Simulation summary

Q: What does DFT (r2SCAN) give for strontium carbonate in R3m, #160?
A: The hole effective mass (harmonic mean over directions) is 1.874 m0.